DFT results

A neutral Sn interstitial in BaSn2O3 [Pnna] (24-atom cell) was studied in DFT-HSE06, where its calculated maximum gap around the Fermi energy equals 1.111 eV and its calculated energy gap between occupied and unoccupied states equals 1.111 eV.
monoclinic Cd₂MnSbO₆ [C2/m, No. 12] was studied in M08-SO (remark: not the ground state), where its calculated maximum gap around the Fermi energy equals 5.991 eV, its calculated energy gap between occupied and unoccupied states equals 5.991 eV and its max. atomic spin moment ms equals 3.961 μ_B.
O-site N (site 8 of 8) in monoclinic MgZn₃W₄O₁₆ [P2, No. 3] (1 out of 32) was studied in DFT-PBEsol (remark: doubtful), where its calculated maximum gap around the Fermi energy equals 2.158 eV.
Ge-site Pb in rutile GeO₂ [P4₂/mnm, No. 136] (1 out of 8) was studied in DFT-HSE06, where its calculated maximum gap around the Fermi energy equals 3.031 eV and its calculated energy gap between occupied and unoccupied states equals 3.031 eV. When undoped GeO2 (rutile, P42/mnm) is measured, the optical gap is 5.35 eV (direct-allowed transition).
Al-site As (next to 3 C) in rhombohedral Al₆C₃N₂ [R3̄m, No. 166] (1 out of 18) was studied in DFT-HSE06 (remark: doubtful), where its calculated maximum gap around the Fermi energy equals 2.689 eV and its net spin magnetisation per cell equals 0.000 μ_B.
A neutral interstitial Cu atom in monoclinic Ga₂AlBAs₄ [Cm, No. 8] (48-atom simulation cell) was studied in DFT (LDA), where its calculated maximum gap around the Fermi energy equals 0.504 eV and its calculated energy gap between occupied and unoccupied states equals 0.000 eV.
Within DFT-PBEsol, Cu-site Na in cuprite Cu₂O (1 out of 16) is found to have a calculated maximum gap around the Fermi energy of 0.649 eV and a calculated energy gap between occupied and unoccupied states of 0.649 eV. In the lab, undoped Cu2O (Pn-3m) shows a band gap of 2.1 eV (298 K).
Within DFT-HSE06, a neutral vacant Te site (site 3 of 3) in monoclinic Pb₆SnSe₄Te₃ [Cm, No. 8] (42-atom simulation cell) is found to have a calculated maximum gap around the Fermi energy of 0.366 eV and a calculated energy gap between occupied and unoccupied states of 0.366 eV.
Within DFT-HSE06, a neutral vacant Se site (site 6 of 7) in monoclinic GeGa₄Se₇ [Pc, No. 7] (48-atom simulation cell) is found to have a calculated maximum gap around the Fermi energy of 1.891 eV and a calculated energy gap between occupied and unoccupied states of 1.891 eV.
trigonal Mg₂Ga₂S₅ [P3̄m1, No. 164] was studied in HSE06+D3(BJ), where its calculated maximum gap around the Fermi energy equals 2.426 eV and its calculated energy gap between occupied and unoccupied states equals 2.426 eV.
Within DFT-HSE06, Ta-site Hf in wolframite-type ScTaO₄ (25% Hf substitution) is found to have a calculated maximum gap around the Fermi energy of 4.877 eV, a calculated energy gap between occupied and unoccupied states of 0.368 eV, a net spin magnetisation per cell of 1 μ_B and a max. atomic spin moment ms of 0.383 μ_B.
A neutral vacant Zn site in tetragonal ZnIn₂Se₄ [P4̄2m, No. 111] (28-atom simulation cell) was studied in DFT-PBEsol, where its calculated maximum gap around the Fermi energy equals 0.219 eV and its calculated energy gap between occupied and unoccupied states equals 0.219 eV. Experiment gives undoped ZnIn2Se4 (defect chalcopyrite, I-4) a band gap of 1.82 eV (photoelectric).
The neutral Li self-interstitial in tetragonal Li₂VF₆ [P4₂/mnm, No. 136] (36-atom simulation cell) was studied in DFT-PBEsol, where its calculated maximum gap around the Fermi energy equals 3.437 eV and its calculated energy gap between occupied and unoccupied states equals 0.000 eV.
monoclinic HgZn₂Te₃ [Cm, No. 8] was studied in DFT-HSE06, where its calculated maximum gap around the Fermi energy equals 1.290 eV and its calculated energy gap between occupied and unoccupied states equals 1.290 eV.
Within DFT-r2SCAN, orthorhombic Li₂FeBr₄ [Cmmm, No. 65] (remark: doubtful: two programs disagree under PBEsol) is found to have a calculated maximum gap around the Fermi energy of 0.868 eV.
Cd substituting for Cr (site 1 of 4) in KCr3S5 [C2/m] (1 in 12) was studied in DFT-HSE06 (remark: not the ground state), where its calculated maximum gap around the Fermi energy equals 1.017 eV, its calculated energy gap between occupied and unoccupied states equals 0.000 eV, its net spin magnetisation per cell equals 32 μ_B and its max. atomic spin moment ms equals 3.115 μ_B.
Within PBE0, I-site Te (next to 3 K, 2 Na and 1 Tl) in monoclinic K₂NaTlI₄ [P2/m, No. 10] (1 out of 16) is found to have a calculated maximum gap around the Fermi energy of 2.557 eV, a calculated energy gap between occupied and unoccupied states of 1.885 eV, a net spin magnetisation per cell of 1 μ_B and a max. atomic spin moment ms of 0.459 μ_B.
A neutral vacant S site (site 2 of 4) in triclinic Cd₇HgS₄Se₄ [P1, No. 1] (32-atom simulation cell) was studied in DFT-HSE06, where its calculated maximum gap around the Fermi energy equals 2.130 eV and its calculated energy gap between occupied and unoccupied states equals 2.130 eV.
Within DFT-HSE06, a sheet of Sn₃S₄Se₂ is found to have a calculated maximum gap around the Fermi energy of 2.028 eV and a calculated energy gap between occupied and unoccupied states of 2.028 eV.
Within B3LYP, cubic BaSnO₃ [Pm3̄m, No. 221] is found to have a calculated maximum gap around the Fermi energy of 2.739 eV and a calculated energy gap between occupied and unoccupied states of 2.739 eV. As measured, BaSnO3 (Pm-3m) has a band gap of 3.1 eV (perovskite).
Within DD-r2SCANH, rhombohedral Mg₂Cd₃S₄Se [R3m, No. 160] is found to have a calculated maximum gap around the Fermi energy of 2.846 eV and a calculated energy gap between occupied and unoccupied states of 2.846 eV.
Within HISS, Si-site Ge in monoclinic SiS₂ [P2₁/c, No. 14] (1 out of 12) is found to have a calculated maximum gap around the Fermi energy of 4.501 eV and a calculated energy gap between occupied and unoccupied states of 4.501 eV.
Within HISS, Ge-site Mn in rhombohedral GeAs₂Te₄ [R3̄m, No. 166] (1 out of 4) is found to have a calculated maximum gap around the Fermi energy of 0.751 eV, a calculated energy gap between occupied and unoccupied states of 0.751 eV, a net spin magnetisation per cell of 5 μ_B and a max. atomic spin moment ms of 4.617 μ_B.
Within RS-DDH, Se-site As in trigonal Hf₂PtS₅Se [P3m1, No. 156] (1 out of 4) is found to have a calculated maximum gap around the Fermi energy of 0.238 eV and a calculated energy gap between occupied and unoccupied states of 0.000 eV.
Hf-site In in monoclinic HfO₂ [P2₁/c, No. 14] (1 out of 8) was studied in DFT-HSE06, where its calculated maximum gap around the Fermi energy equals 4.033 eV, its calculated energy gap between occupied and unoccupied states equals 1.492 eV, its net spin magnetisation per cell equals 1 μ_B and its max. atomic spin moment ms equals 0.595 μ_B. As measured, undoped HfO2 (monoclinic, P21/c) has a band gap of 6.0 eV (approximate).
Within DFT (LDA), I-site Cl in orthorhombic AuI [Cmme, No. 67] (1 out of 16) is found to have a calculated maximum gap around the Fermi energy of 1.253 eV and a calculated energy gap between occupied and unoccupied states of 1.253 eV.
Within DFT-r2SCAN, monoclinic In₅Ga₂P₄As₃ [Cm, No. 8] is found to have a calculated maximum gap around the Fermi energy of 0.702 eV and a calculated energy gap between occupied and unoccupied states of 0.702 eV.
Ta-site Sn in orthorhombic Ta₂O₅ [Pmmn, No. 59] (25% Sn substitution) was studied in r2SCAN+D3(BJ), where its calculated maximum gap around the Fermi energy equals 2.711 eV and its calculated energy gap between occupied and unoccupied states equals 0.000 eV. When undoped Ta2O5 (phase not stated) is measured, the band gap is 4.0 eV.
P-site Te (site 3 of 7) in rhombohedral Ga₆AlP₇ [R3m, No. 160] (1 out of 21) was studied in DFT-PBEsol, where its calculated maximum gap around the Fermi energy equals 1.300 eV and its calculated energy gap between occupied and unoccupied states equals 0.000 eV.
Within HISS, rhombohedral MnIn₂GeO₆ [R3, No. 146] (remark: doubtful) is found to have a calculated maximum gap around the Fermi energy of 2.887 eV.
P substituting for N (next to 2 In, 2 Sc and 2 Y) in YSc4In3N8 [C2/m] (1 in 16) was studied in DFT-HSE06 (remark: doubtful: the cell isn't fully relaxed), where its calculated maximum gap around the Fermi energy equals 1.326 eV and its calculated energy gap between occupied and unoccupied states equals 1.326 eV.
Sn substituting for Sb (site 2 of 2) in a sheet of Bi3InSb2Te9 (1 in 4) was studied in DFT-HSE06, where its calculated maximum gap around the Fermi energy equals 0.710 eV and its calculated energy gap between occupied and unoccupied states equals 0.000 eV.